First-principles data

Crystal & Symmetry & System & Theory & Result & experiment \\
\hline
chalcopyrite zinc germanium phosphide & I$\bar{4}$2d & Si dopant on a P site (Si$_\text{P}$), substitution level 1/16 & r2SCAN meta-GGA & cell parameter a 5.439 angstrom; c-axis length 10.81 angstrom; mean dopant–neighbour distance over the 4 closest atoms 2.380 angstrom; relative change in volume per atom 0.430 % & - \\
CdSnSCl₂ & Cmcm & - & r2SCAN+rVV10 & cell parameter a 3.989 angstrom; unit-cell parameter b 12.93 angstrom; c-axis length 9.544 angstrom; density ρ 4.508 g/cc; mean NN distance 2.643 angstrom; mean nearest-neighbour (NN) distance of cadmium for a coordination number of 6 2.670 angstrom & CdSnSCl2 (orthorhombic): density 4.491 g/cm³ (calculated from X-ray cell) \\
Co$_4$ZrMg & F$\bar{4}$3m & In dopant on a Mg site (In$_\text{Mg}$), substitution level 1/4 & r2SCAN meta-GGA & cell parameter a 6.887 angstrom; mean dopant–neighbour distance over the 16 closest atoms 2.907 angstrom; relative change in volume per atom 0.743 % & - \\
YSc2Hf3N6 & C2/m & - & r2SCAN meta-GGA & cell parameter a 5.587 angstrom; unit-cell parameter b 9.677 angstrom; c-axis length 5.618 angstrom; density ρ 9.250 g/cc; mean NN distance 2.234 angstrom; lattice angle β of the conventional cell 109.3 degrees & - \\